Calculated properties

Crystal & Symmetry & Theory & Remark & Calculated band gap [eV] & observed \\
\hline
Sc$_{3}$ZrO$_{5}$N & #24 & HSE06 & - & 3.81 & - \\
magnesium titanium oxide MgTiO$_{2}$ & #160 & HSE06 & - & 1.61 & - \\
Ba3Sr6La6Al6Re4O35 & Immm & r2SCAN & - & 1.58 & - \\
willemite-II Si3N4 & I-43d & HSE06 & - & 5.52 & Si3N4 (amorphous): band gap = 5.0 eV (298 K) \\
palladium tantalum oxide PdTa$_{2}$O$_{7}$ & #65 & r2SCAN+rVV10 & - & 0.00 & - \\
ZrSn2S4 & C2/m & HSE06 & - & 0.61 & - \\
K3DyF6 & P3m1, trigonal & r2SCAN & 4f levels left out & 5.64 & - \\
zinc niobium telluride Zn$_{2}$Nb$_{2}$Te$_{5}$ & #43 & r2SCAN+rVV10 & - & 0.21 & - \\